First-principles data

r2SCAN+U predicts that NaMnCrF$_{6}$ in No. 150 has an average on-site force constant of Na of 58 N/m, an average on-site force constant of Mn of 163 N/m, an average on-site force constant of Cr of 468 N/m and an average on-site force constant of F of 125 N/m. r²SCAN gives NiCu$_{2}$Zn in No. 123 an average on-site force constant of Ni of 126 N/m, an average on-site force constant of Cu of 125 N/m and an average on-site force constant of Zn of 128 N/m. r²SCAN predicts that Ag$_{2}$CdSiSe$_{2}$S$_{2}$ in No. 42 has an average on-site force constant of Ag of 47 N/m, an average on-site force constant of Cd of 78 N/m, an average on-site force constant of Si of 249 N/m, an average on-site force constant of Se of 133 N/m and an average on-site force constant of S of 143 N/m. r²SCAN predicts that Li2SnTeO6 in Pnn2 has an average on-site force constant of Li of 52 N/m, an average on-site force constant of Sn of 437 N/m, an average on-site force constant of Te of 753 N/m and an average on-site force constant of O of 240 N/m. r2SCAN+rVV10 predicts that Ba$_{2}$Zr$_{6}$BCl$_{17}$ in No. 87 has an average on-site force constant of Ba of 44 N/m, an average on-site force constant of Zr of 258 N/m, an average on-site force constant of B of 256 N/m and an average on-site force constant of Cl of 83 N/m. r2SCAN+rVV10 predicts that Cu$_{2}$CrS$_{4}$ in No. 121 has an average on-site force constant of Cu of 122 N/m, an average on-site force constant of Cr of 422 N/m and an average on-site force constant of S of 170 N/m. r2SCAN+rVV10 predicts that SrLaAgSe3 in Pnma has an average on-site force constant of Ag of 66 N/m, an average on-site force constant of Sr of 53 N/m, an average on-site force constant of La of 112 N/m and an average on-site force constant of Se of 87 N/m. r2SCAN+rVV10 predicts that HgAsP in R3m has an average on-site force constant of Hg of 11 N/m, an average on-site force constant of As of 167 N/m and an average on-site force constant of P of 165 N/m.